* *SiHF3 → *SiHF2 + *F over W(110): harmonic transition-state theory on optB88-vdW//rev-vdW-DF2 (remark: the same calculation in rev-vdW-DF2 missed its lab check on barriers; it probably has a faster way to split; the saddle is mainly another motion than the bond's breaking) base-10 logarithm of the forward reaction rate constant in s⁻¹ at 200 °C 8.4, base-10 logarithm of the forward reaction rate constant in s⁻¹ at 300 °C 8.9, base-10 logarithm of the forward reaction rate constant in s⁻¹ at 400 °C 9.3, base-10 logarithm of the per-site reverse rate constant in s⁻¹ at 300 °C and unit coverages 0.4, log10 of the reactive sticking coefficient at 300 °C -4.0
* SiI3OH(ads) → SiI3(ads) + OH(ads) on Mo3Si(110) with Si termination: harmonic transition-state theory on RPBE//rev-vdW-DF2 (remark: DFT didn't follow the whole path) base-10 logarithm of the forward reaction rate constant in s⁻¹ at 200 °C -1.2, base-10 logarithm of the forward reaction rate constant in s⁻¹ at 300 °C 1.3, base-10 logarithm of the forward reaction rate constant in s⁻¹ at 400 °C 3.0, base-10 logarithm of the per-site reverse rate constant in s⁻¹ at 300 °C and unit coverages -1.6, log10 of the reactive sticking coefficient at 300 °C -10.8
* reaction Ir(hfac)(CO)* → Ir(hfac)* + CO* on Ir(111), hfac: hexafluoroacetylacetonate: harmonic transition-state theory on RPBE//rev-vdW-DF2 base-10 logarithm of the forward reaction rate constant in s⁻¹ at 200 °C 13.0, base-10 logarithm of the forward reaction rate constant in s⁻¹ at 300 °C 13.1, base-10 logarithm of the forward reaction rate constant in s⁻¹ at 400 °C 13.1, base-10 logarithm of the per-site reverse rate constant in s⁻¹ at 300 °C and unit coverages 0.5
* Ti(CH2)(CH3)(ads) → Ti(CH3)(ads) + CH2(ads) on C49-TiSi2(021) (Si termination, a < c < b): harmonic transition-state theory on RPBE//rev-vdW-DF2 base-10 logarithm of the forward reaction rate constant in s⁻¹ at 200 °C 4.7, base-10 logarithm of the forward reaction rate constant in s⁻¹ at 300 °C 6.2, base-10 logarithm of the forward reaction rate constant in s⁻¹ at 400 °C 7.2, base-10 logarithm of the per-site reverse rate constant in s⁻¹ at 300 °C and unit coverages 7.7
* C5H6(a) → C5H5(a) + H(a) on CoSi(100) (Co/Si-terminated): harmonic transition-state theory on optB88-vdW//rev-vdW-DF2 (remark: the same calculation in rev-vdW-DF2 missed its lab check on barriers) base-10 logarithm of the forward reaction rate constant in s⁻¹ at 200 °C 7.9, base-10 logarithm of the forward reaction rate constant in s⁻¹ at 300 °C 9.0, base-10 logarithm of the forward reaction rate constant in s⁻¹ at 400 °C 9.7, base-10 logarithm of the per-site reverse rate constant in s⁻¹ at 300 °C and unit coverages 7.9, log10 of the reactive sticking coefficient at 300 °C 0.0
* reaction Mo((CH3)3CN)2Cl2* + AlH3* → Mo((CH3)3CN)2Cl* + AlH3Cl* on Mo(110): harmonic transition-state theory on RPBE//rev-vdW-DF2 (remark: a lower path, on which other bonds change too, may exist; the barrier may be far too high, as the path may not begin at the reactant's lowest pose) lg(kf/s⁻¹) at 200 °C, site-normalised, unit coverages 0.4, lg(kf/s⁻¹) at 300 °C, site-normalised, unit coverages 2.3, lg(kf/s⁻¹) at 400 °C, site-normalised, unit coverages 3.7
* MoI2* + H* → MoI* + HI* on Si-terminated tetragonal MoSi2(112): harmonic transition-state theory on rev-vdW-DF2 (remark: this method missed its lab check on barriers; the saddle has no imaginary mode on a rigid slab) lg(kf/s⁻¹) at 200 °C, site-normalised, unit coverages -6.7, lg(kf/s⁻¹) at 300 °C, site-normalised, unit coverages -3.3, lg(kf/s⁻¹) at 400 °C, site-normalised, unit coverages -0.8, base-10 logarithm of the per-site reverse rate constant in s⁻¹ at 300 °C and unit coverages 12.5
* the reaction Pt(CH2)* → Pt* + CH2* on Si-terminated PtSi(011) (axes b < a < c): harmonic transition-state theory on RPBE//rev-vdW-DF2 (remark: the saddle has no imaginary mode on a rigid slab) base-10 logarithm of the forward reaction rate constant in s⁻¹ at 200 °C 6.7, base-10 logarithm of the forward reaction rate constant in s⁻¹ at 300 °C 7.7, base-10 logarithm of the forward reaction rate constant in s⁻¹ at 400 °C 8.4, base-10 logarithm of the per-site reverse rate constant in s⁻¹ at 300 °C and unit coverages 11.3
* scission of chemisorbed CH2NH2 into adsorbed CH2NH and adsorbed H on CsCl-type RuSi(110) with Ru/Si termination: harmonic transition-state theory on RPBE//rev-vdW-DF2 base-10 logarithm of the forward reaction rate constant in s⁻¹ at 200 °C 1.0, base-10 logarithm of the forward reaction rate constant in s⁻¹ at 300 °C 3.1, base-10 logarithm of the forward reaction rate constant in s⁻¹ at 400 °C 4.6, base-10 logarithm of the per-site reverse rate constant in s⁻¹ at 300 °C and unit coverages 6.0
* the reaction Al(CH3CH(CH2)CH3)3I* + TiI3* → Al(CH3CH(CH2)CH3)2I* + Ti(CH3CH(CH2)CH3)I3* on Al-terminated Al3Ti(110): harmonic transition-state theory on optB88-vdW//rev-vdW-DF2 (remark: the same calculation in rev-vdW-DF2 missed its lab check on barriers; only an estimate, as no saddle converged) lg(kf/s⁻¹) at 200 °C, site-normalised, unit coverages 0.1, lg(kf/s⁻¹) at 300 °C, site-normalised, unit coverages 2.0, lg(kf/s⁻¹) at 400 °C, site-normalised, unit coverages 3.4, base-10 logarithm of the per-site reverse rate constant in s⁻¹ at 300 °C and unit coverages 2.5
* the reaction COOH* → CO* + OH* on Ru(10-11): harmonic transition-state theory on r²SCAN+rVV10//rev-vdW-DF2 (remark: the same calculation in rev-vdW-DF2 missed its lab check on barriers) base-10 logarithm of the forward reaction rate constant in s⁻¹ at 200 °C 8.0, base-10 logarithm of the forward reaction rate constant in s⁻¹ at 300 °C 9.1, base-10 logarithm of the forward reaction rate constant in s⁻¹ at 400 °C 9.9, base-10 logarithm of the per-site reverse rate constant in s⁻¹ at 300 °C and unit coverages -1.8
* the reaction SiF3N(CH3)2* → SiF2N(CH3)2* + F* on Si-terminated NbSi2(10-12): harmonic transition-state theory on r²SCAN+rVV10//rev-vdW-DF2 (remark: the same calculation in rev-vdW-DF2 missed its lab check on barriers; the saddle has no imaginary mode on a rigid slab; the surface itself rearranges; DFT didn't follow the whole path) base-10 logarithm of the forward reaction rate constant in s⁻¹ at 200 °C 4.8, base-10 logarithm of the forward reaction rate constant in s⁻¹ at 300 °C 5.9, base-10 logarithm of the forward reaction rate constant in s⁻¹ at 400 °C 6.7, base-10 logarithm of the per-site reverse rate constant in s⁻¹ at 300 °C and unit coverages -0.7, log10 of the reactive sticking coefficient at 300 °C -6.5
* surface reaction iPr-amd(ads) + H2O(ads) → HiPr-amd(ads) + OH(ads) on Co(0001), HiPr-amd: N,N'-diisopropylacetamidine, iPr-amd: N,N'-diisopropylacetamidinate: harmonic transition-state theory on r²SCAN+rVV10//rev-vdW-DF2 (remark: the same calculation in rev-vdW-DF2 missed its lab check on barriers) lg(kf/s⁻¹) at 200 °C, site-normalised, unit coverages 8.7, lg(kf/s⁻¹) at 300 °C, site-normalised, unit coverages 9.1, lg(kf/s⁻¹) at 400 °C, site-normalised, unit coverages 9.3, base-10 logarithm of the per-site reverse rate constant in s⁻¹ at 300 °C and unit coverages 8.9
* dissociation of adsorbed SiF3N(CH3)2 into adsorbed SiF2N(CH3)2 and an adsorbed F atom on Si-terminated MnP-type RhSi(011) (axes b < a < c): harmonic transition-state theory on RPBE//rev-vdW-DF2 (remark: the saddle is mainly another motion than the bond's breaking; the reactant is unbound in this method, so this means little) base-10 logarithm of the forward reaction rate constant in s⁻¹ at 200 °C 8.0, base-10 logarithm of the forward reaction rate constant in s⁻¹ at 300 °C 8.7, base-10 logarithm of the forward reaction rate constant in s⁻¹ at 400 °C 9.2
* elementary step cyclo[CH(SiH2)CHCHCHCH]_ads → Cp_ads + SiH2_ads at the nickel/silicon-terminated NiSi(111) surface: harmonic transition-state theory on r²SCAN+rVV10//rev-vdW-DF2 (remark: the same calculation in rev-vdW-DF2 missed its lab check on barriers; further bonds break past the saddle) base-10 logarithm of the forward reaction rate constant in s⁻¹ at 200 °C 8.9, base-10 logarithm of the forward reaction rate constant in s⁻¹ at 300 °C 9.7, base-10 logarithm of the forward reaction rate constant in s⁻¹ at 400 °C 10.2, base-10 logarithm of the per-site reverse rate constant in s⁻¹ at 300 °C and unit coverages 5.8
* the reaction TaF5* + AlCl3* → AlCl3F* + TaF4* on Al-terminated Al3Ta(110): harmonic transition-state theory on RPBE//rev-vdW-DF2 lg(kf/s⁻¹) at 200 °C, site-normalised, unit coverages 8.9, lg(kf/s⁻¹) at 300 °C, site-normalised, unit coverages 9.5, lg(kf/s⁻¹) at 400 °C, site-normalised, unit coverages 10.0, base-10 logarithm of the per-site reverse rate constant in s⁻¹ at 300 °C and unit coverages 6.9
* reaction Rh(acac)(cod)* → Rh(cyclo[CH2CH2CHCHCH2CHCHCH])(acac)* + H* on Rh(111), acac: acetylacetonate, cod: 1,5-cyclooctadiene: harmonic transition-state theory on RPBE//rev-vdW-DF2 (remark: the reactant is unbound in this method, so this means little) base-10 logarithm of the forward reaction rate constant in s⁻¹ at 200 °C 3.1, base-10 logarithm of the forward reaction rate constant in s⁻¹ at 300 °C 4.8, base-10 logarithm of the forward reaction rate constant in s⁻¹ at 400 °C 6.0
* the reaction Al(CH3CH(CH2)CH3)3F* → Al(CH3CH(CH2)CH3)2F* + CH3CH(CH2)CH3* on Al/Ir-terminated IrAl(110): harmonic transition-state theory on rev-vdW-DF2 (remark: this method missed its lab check on barriers; a bond is so stretched that an adsorbate may be little more than its pieces; the barrier may be far too high, as the path may not begin at the reactant's lowest pose; the path may not begin at the reactant's pose) base-10 logarithm of the forward reaction rate constant in s⁻¹ at 200 °C 5.8, base-10 logarithm of the forward reaction rate constant in s⁻¹ at 300 °C 7.2, base-10 logarithm of the forward reaction rate constant in s⁻¹ at 400 °C 8.1, base-10 logarithm of the per-site reverse rate constant in s⁻¹ at 300 °C and unit coverages -3.3
* the reaction Si(CH3)3(N(C(CH3)(NCH3))(CH3))* → Me-amd* + Si(CH3)3* on Cu(111), Me-amd: N,N'-dimethylacetamidinate: harmonic transition-state theory on RPBE//rev-vdW-DF2 (remark: the reactant is unbound in this method, so this means little) base-10 logarithm of the forward reaction rate constant in s⁻¹ at 200 °C -8.2, base-10 logarithm of the forward reaction rate constant in s⁻¹ at 300 °C -4.7, base-10 logarithm of the forward reaction rate constant in s⁻¹ at 400 °C -2.2
* Ta(NH3)F* decomposition to TaF* and NH3* over the N-terminated (10-11) facet of epsilon-TaN: harmonic transition-state theory on RPBE//rev-vdW-DF2 (remark: the barrier may be too low, as DFT didn't follow the whole path; the saddle is mainly another motion than the bond's breaking) base-10 logarithm of the forward reaction rate constant in s⁻¹ at 200 °C 8.3, base-10 logarithm of the forward reaction rate constant in s⁻¹ at 300 °C 9.1, base-10 logarithm of the forward reaction rate constant in s⁻¹ at 400 °C 9.6, base-10 logarithm of the per-site reverse rate constant in s⁻¹ at 300 °C and unit coverages 5.4
* the reaction AlH2(EtCp)* → AlH(EtCp)* + H* on Al/Co-terminated CoAl(110): harmonic transition-state theory on r²SCAN+rVV10//rev-vdW-DF2 (remark: the same calculation in rev-vdW-DF2 missed its lab check on barriers; the slab's lower magnetic state isn't used) base-10 logarithm of the forward reaction rate constant in s⁻¹ at 200 °C 12.8, base-10 logarithm of the forward reaction rate constant in s⁻¹ at 300 °C 12.8, base-10 logarithm of the forward reaction rate constant in s⁻¹ at 400 °C 12.9, base-10 logarithm of the per-site reverse rate constant in s⁻¹ at 300 °C and unit coverages 12.4, log10 of the reactive sticking coefficient at 300 °C 0.0
* surface step CH3C(O)CHC(CH2)O* + O* → CH2C(O)CHC(CH2)O* + OH* on the (111) face of platinum: harmonic transition-state theory on RPBE//rev-vdW-DF2 (remark: the barrier may be too low, as DFT didn't follow the whole path) lg(kf/s⁻¹) at 200 °C, site-normalised, unit coverages 0.2, lg(kf/s⁻¹) at 300 °C, site-normalised, unit coverages 2.3, lg(kf/s⁻¹) at 400 °C, site-normalised, unit coverages 3.7, base-10 logarithm of the per-site reverse rate constant in s⁻¹ at 300 °C and unit coverages 5.0
* surface reaction NHCHCHNH_ads → NHCHCHN_ads + H_ads on NiAl(110), Al/Ni termination: harmonic transition-state theory on RPBE//rev-vdW-DF2 base-10 logarithm of the forward reaction rate constant in s⁻¹ at 200 °C 6.5, base-10 logarithm of the forward reaction rate constant in s⁻¹ at 300 °C 7.9, base-10 logarithm of the forward reaction rate constant in s⁻¹ at 400 °C 8.8, base-10 logarithm of the per-site reverse rate constant in s⁻¹ at 300 °C and unit coverages 1.5, log10 of the reactive sticking coefficient at 300 °C -4.6
* decomposition of adsorbed MoO2(NH2)Br2 to adsorbed MoO2Br2 and NH2 over the Mo/N-terminated (001) surface of β-Mo2N: harmonic transition-state theory on RPBE//rev-vdW-DF2 (remark: further bonds break past the saddle) base-10 logarithm of the forward reaction rate constant in s⁻¹ at 200 °C 6.9, base-10 logarithm of the forward reaction rate constant in s⁻¹ at 300 °C 7.9, base-10 logarithm of the forward reaction rate constant in s⁻¹ at 400 °C 8.7, base-10 logarithm of the per-site reverse rate constant in s⁻¹ at 300 °C and unit coverages 4.6